Simulation summary

hexagonal LaIr$_5$ (P6/mmm), structure optimized with r2SCAN; r²SCAN + Boltzmann transport with a constant mean free path (remark: not checked against measurements); orbital MR (B ⊥ I, Bλ = 100 T nm, three-axis average) 3.2 %; orbital MR (B ⊥ I, Bλ = 1000 T nm, three-axis average) 70 %; orbital Δρ/ρ (B ∥ I, three-axis average, Bℓ = 100 T nm) 1.6 %; orbital Δρ/ρ (B ∥ I, three-axis average, Bℓ = 1000 T nm) 23 %
oxygen vacancy in amorphous gallium–zinc oxide (Ga:Zn atomic ratio 1:5), realization no. 2 of the 150-atom cell; HISS (remark: a learned potential made the glass; not checked against measurements); migration energy for long-range transport measured from the global-minimum site, charge state +2 1.75 eV
*CH$_2$CHOH → *CH$_2$COH + *H over Ir(111); r²SCAN+rVV10//rev-vdW-DF2 (remark: the same calculation in rev-vdW-DF2 missed its lab check); activation barrier relative to the adsorbed reactant 0.45 eV; saddle-point energy with respect to the gaseous reactant -1.38 eV
wurtzite AlN (P63mc), Ga on Al's site, charge 0, atom: N with 3 Al at 1.88 to 1.89 Å and 1 Ga at 1.94 Å, 1.9 Å from the defect; PBEsol ΔSCF on r²SCAN geometries (remark: such values missed their lab check); N 1s core-level binding energy shift from the defect-free crystal 0.06 eV
amorphous In-Ga-Zn oxide (In:Ga:Zn = 4:2:3), In atom (bonded to 5 O; 3.75 Å from the defect) at an O vacancy holding one H (charge -1; as H on metal; the missing O was bonded to 3 In; nearest metals In at 1.4 Å, In at 2.1 Å, In at 2.3 Å, Zn at 2.9 Å and Zn at 3.3 Å); DFT (r2SCAN) (remark: not checked against measurements; a learned potential made the glass; it may ionize in a larger cell; metals trap two of the electrons, and in HSE06 such forms are almost never as stable as charge +1; without the cell's charged background, about 0.2 eV higher per unit of positive charge; with the core hole its sign may differ); initial-state indium 1s core-electron binding energy minus its mean value in the film without defects 0.10 eV; initial-state chemical shift of the In 1s XPS binding energy from the same atom's defect-free value -0.04 eV
α-quartz silica, N–C defect pair (NO–CSi), charge 0, spin 1/2, about C1 symmetry, nucleus: N with 1 C at 1.43 Å and 1 Si at 1.74 Å, part of the defect and with the most spin; hybrid DFT (HSE06); principal component of A(¹⁴N) with the smallest absolute value -9.43 MHz; ¹⁴N principal hyperfine coupling constant (middle by magnitude) -10.1 MHz; ¹⁴N hyperfine A-tensor eigenvalue with the largest absolute value 115 MHz; core contribution to A$_{iso}$(¹⁴N) -40.8 MHz
an isolated pair of neutral C and Co atoms, lowest electronic state found, spin-unrestricted; scalar-relativistic ωB97M-V (remark: unlike r2SCAN's); N$_α$ − N$_β$ at R = 0.2 Å 1; N$_α$ − N$_β$ at R = 0.35 Å 1; N$_α$ − N$_β$ at R = 0.4 Å 1
cubic yttria, substitutional Pd on the Y site (PdY), site 8a, first coordination shell 6 × O, average site–O distance 2.28 Å; DFT (r2SCAN); d$_{NN}$(Pd–O) at q = -3 2.08 angstrom; off-centre displacement of the Pd atom at charge -3 1.28 angstrom
amorphous indium gallium zinc oxide with an atomic ratio of In:Ga:Zn = 1:1:2, In atom (bonded to 6 O; to 5 O without the defect; 3.82 Å from the defect) at interstitial H (charge -1; as H on metal; nearest metals Zn at 1.5 Å, In at 2.0 Å, In at 3.3 Å, Zn at 3.6 Å and In at 3.7 Å); LAK on r²SCAN geometries (remark: such values missed their lab check, which had only other elements; a learned potential made the glass; usually not the lowest form at this charge; includes a lasting rearrangement of the glass); nuclear quadrupole interaction constant C_Q(¹¹⁵In) -267 MHz
Si–O bond-breaking reaction of water with Si(OH)F$_2$-OSiH$_3$ (a cluster mimicking SiO$_2$) promoted by F⁻(aq), with 3 extra explicit water molecules and 1 M etchant, via an associative route; DLPNO-CCSD(T)/CBS//B3LYP-D4 plus ωB97M-V/SMD solvation (remark: this method missed its lab check); free energy of the pre-reaction complex with respect to the isolated reactants at 25 °C 14.3 kJ/mol; G$_{rel}$ of the Si–O bond-forming, H-transfer transition state TS1 (25 °C, zero at separated reactants) 49.9 kJ/mol; G(adduct intermediate) − G(separated reactants) at 25 °C 14.6 kJ/mol; free-energy change from the separated reactants to the second transition state (Si–O bond scission accompanied by hydrogen transfer) at 25 °C 41.6 kJ/mol; Gibbs free energy of the product complex relative to the separated reactants at 25 °C 13.9 kJ/mol
rhombohedral aluminium fluoride, substitutional C on the F site (CF); DFT (r2SCAN); d$_{NN}$(C–F) at q = +3 1.27 angstrom; off-centre displacement of the C atom at charge +3 1.78 angstrom; d$_{NN}$(C–F) at q = +2 1.40 angstrom; off-centre displacement of the C atom at charge +2 1.58 angstrom; d$_{NN}$(C–F) at q = +1 1.38 angstrom; off-centre displacement of the C atom at charge +1 0.56 angstrom
layered hexagonal (held flat) Al0.67Sc0.33N with Si on 18.8% of the cation sites and compensating vacancies on 6.25% of the cation sites, stress-free, one quasi-random Al20Sc16Si9N48 cell; HSE06 on r²SCAN+rVV10 geometries (remark: this method missed its lab check); calculated E$_g$ (counting any defect levels) 2.54 eV
O vacancy with added N near the interface of orthorhombic Hf0.5Zr0.5O2(100) on amorphous SiO2, at a depth of 0.7 Å in orthorhombic Hf$_{0.5}$Zr$_{0.5}$O$_2$, measured from interface 1; hybrid DFT (HSE06) (remark: one site in one model; includes a wider rearrangement of the stack; not checked against measurements); passivation reaction energy (negative if exothermic) exchanging atoms with N2 molecules (Fermi level at mid-gap of orthorhombic Hf0.5Zr0.5O2) 2.55 eV; passivation reaction energy (negative if exothermic) from NH3, releasing 3/2 H2 (Fermi level at mid-gap of orthorhombic Hf0.5Zr0.5O2) 3.66 eV
Al-terminated NiAl(100) with one Ni atom 1.4 Å below the surface replaced by Cl; rev-vdW-DF2 (remark: this method missed its lab check on pure metals; the clean slab may be magnetic; metastable, as the impurity lies over 1 eV lower away from the site); substitutional defect formation energy E$_f$ (Cl source: gaseous HCl − ½ H$_2$, Ni sink: ferromagnetic solid Ni) 3.51 eV
Mo(110) surface under thermal ALD of Mo with MoO$_2$I$_2$, O$_2$ and CH$_3$OH supplied in turn, doses: 10 Pa for 2 s then 100 Pa for 10 s then 100 Pa for 10 s, with 5 s purges; a mean-field microkinetic model on r²SCAN+rVV10//rev-vdW-DF2 (worse than guessing on published processes) (remark: this model missed its lab check; saturation is unsure, as dense layers rebuild the surface; no growth of Mo, with solid MoO2 favoured; that may be false, as this functional puts deposition too far uphill); net number of Mo atoms deposited per unit area per cycle at 100 °C 0.00 atoms/nm²; net number of Mo atoms deposited per unit area per cycle at 200 °C 0.00 atoms/nm²; net number of Mo atoms deposited per unit area per cycle at 300 °C 0.00 atoms/nm²; net number of Mo atoms deposited per unit area per cycle at 400 °C 0.00 atoms/nm²
Ia-3 In$_2$O$_3$ with 9.5×10²⁰ Ge atoms/cm³ occupying 3.12% of the In positions, ordered neutral dopants, site CN = 6 (O neighbors), undoped-host lattice (r2SCAN), site sym. -3, w/o SOC; TASK on r²SCAN geometries (remark: not checked against measurements; another form is close in energy, and other methods may prefer it); dopant scattering strength for electrons 1.21 eV from the band edge at scattering vector 0.62 Å⁻¹, as rms matrix element times cell volume 61 eV Å³
tetragonal (P42/nmc) ZrO2 with Ga on 3.12% of the cation sites and F on 1.56% of the anion sites, stress-free, one quasi-random Zr31GaO63F cell; DFT (LDA) (remark: the same calculation in r2SCAN+rVV10 missed its lab check); ε$_r$^S (static, mean) 39.0; lowest eigenvalue of the clamped static dielectric tensor 20.5; intermediate principal component of the static permittivity tensor (clamped) 47.4; maximum principal value of the clamped static dielectric tensor (constant strain) 49.2
diamond cubic silicon (Fd$\bar{3}$m), F–Au defect pair ($\mathrm{F_{i}}$–$\mathrm{Au_{Si}}$), net magnetization 1 μB (q = +1), 2 μB (q = 0); HISS (remark: it has rearranged away from the named sites; the spin is unsure; this method missed its lab check); ε(+1/0) − E$_v$ 0.49 eV; E$_c$ − ε(+1/0) 0.93 eV
tetragonal pentamolybdenum trisilicide (I4/mcm), anti-site disordering, LRO parameter 0.76, ordered = 1, random = 0; DFT (PBEsol); density of states at the Fermi level 0.65 states/(eV atom); per-atom energy increase over the pristine crystal 0.176 eV atom⁻¹
bare amorphous InGaZnO4, surface Zn atom (bonded to 3 O, and to F of the adsorbate; 1.6 Å below the adsorbate-free surface's top heavy atom) beside reacted NF3 (split into NO (with O from the slab, on O), F (on In and Zn) and 2 × F (on Ga)), coverage 0.86 per nm²; PBEsol ΔSCF on r²SCAN+rVV10 geometries (remark: its lab check passed, but had no case like this; one small patch, and a learned potential made the glass; other products may be lower); Zn 2p3/2 binding energy shift relative to the substrate peak 0.88 eV
the gas-phase dissociation Ir(SiH3)(CO)4 → Ir(SiH3)(CO)3 + CO; ωB97M-V//ωB97X-D3(BJ) (remark: not checked against measurements); 0 K bond dissociation energy 1.11 eV
5-layer stack of MoS2 in AbA CaC AcA CaC AcA stacking, stacking listed bottom to top, anions in uppercase; rev-vdW-DF2 with spin-orbit coupling (remark: not checked against measurements); E$_{VBM}$(Γ) − E$_{vac}$ (top side) -5.540 eV; contribution of layer 1 from the bottom to the valence band maximum 11 %; contribution of layer 2 from the bottom to the valence band maximum 32 %; contribution of layer 3 from the bottom to the valence band maximum 34 %; contribution of layer 4 from the bottom to the valence band maximum 19 %; contribution of layer 5 from the bottom to the valence band maximum 4 %
F on O's site in amorphous In-Ga-Zn oxide (In:Ga:Zn = 1:3:2), at an O site originally bonded to Ga at 1.82 Å, Ga at 1.88 Å, Zn at 1.94 Å, Fermi level at the conduction band minimum, against ½F2 and ½O2; DD-PBE0 (remark: a learned potential made the glass; not checked against measurements; one site in one model); formation energy in charge state +1 0.16 eV
tetragonal dimolybdenum nitride (I4$_1$/amd), Au diffusion via vacancies, at a Mo lattice site with a paired Mo vacancy, rich limits bounded by the pure elements or by spontaneously forming vacancies, no competing compounds included; DFT (r2SCAN) (remark: this method missed its lab check; the host's order may not be its lowest; the perfect host can distort, which makes this less sure; may not be converged with the cell's size; diffusion in real samples may be far faster); activation energy of diffusion with equilibrium vacancies, Mo-rich 2.50 eV; activation energy of diffusion with equilibrium vacancies, N-rich 2.48 eV